DFT results

| Crystal | System | Functional | Remark | Dissociation energy at 0 K [eV] |
|---|---|---|---|---|
| gas-phase dissociation Ru(acac)(CO)⁺ → Ru(CO) + acac⁺ (rearranged) | acac: acetylacetonato | ωB97M-V//ωB97X-D3(BJ) | not checked against measurements | 4.99 |
| CO neutral loss (CuCl(CO)⁻ → CuCl⁻, gas phase) | - | ωB97M-V//ωB97X-D3(BJ) | not checked against measurements | 0.99 |
| the gas-phase dissociation ZnCl(NH2)⁺ → Zn(NH2)⁺ + Cl | - | ωB97M-V//ωB97X-D3(BJ) | not checked against measurements | 3.19 |
| the gas-phase dissociation MoCl2(NCMe)2⁻ → MoCl2(NCMe)⁻ + MeCN | NCMe: acetonitrile | ωB97M-V//ωB97X-D3(BJ) | not checked against measurements; far from the other functionals; a ground state's spin is unsure; the ion is at best metastable | -0.88 |